{"compound": "freestanding (-111)-oriented monoclinic Hf0.5Zr0.5O2 (P21/c) thin film with a thickness of 6 cation layers", "system": "Hf and Zr in alternate planes, with 2 H2O taken up on each face, doped with 2 Y for Hf and 1 O vacancy per 44 Å² cell, dopants in the middle layers", "method": "r2SCAN+rVV10", "remark": "not checked against measurements", "solution energy (taking up bixbyite Y2O3 and giving off monoclinic HfO2) [eV per Y]": 0.739}
{"compound": "a free-standing (101) film of 6 cation layers cut from anatase (I41/amd) TiO2", "system": "2×1 cell, bare, doped with 1 Y for Ti and 1 interstitial H per 39 Å² cell, dopants in the second cation layer", "method": "LDA on r2SCAN+rVV10 geometries", "remark": "not checked against measurements", "solution energy (taking up bixbyite Y2O3 and H2O and giving off rutile TiO2) [eV per Y]": 0.296, "change on doping in the vacuum-level step (face near the dopants minus far face) [eV]": -0.20}
{"compound": "freestanding (10-10)-oriented film of wurtzite GaN (P63mc, 6 cation layers thick)", "system": "2×1, bare, 1 Y for Ga per cell (33 Å²), dopants in the middle layers of the film", "method": "r2SCAN+rVV10", "remark": "not checked against measurements", "solution energy (taking up rock-salt YN and giving off wurtzite GaN) [eV per Y]": 1.484, "magnitude of the change on doping in the vacuum-level step [eV]": 0.20}
{"compound": "freestanding (-111)-oriented monoclinic ZrO2 (P21/c) thin film with a thickness of 6 cation layers", "system": "bare, doped with 1 Y for Zr and 1 interstitial H per 44 Å² cell, dopants in the middle layers", "method": "PBEsol on r2SCAN+rVV10 geometries", "remark": "not checked against measurements", "solution energy (taking up bixbyite Y2O3 and H2O and giving off monoclinic ZrO2) [eV per Y]": 0.016, "magnitude of the change on doping in the vacuum-level step [eV]": 0.14}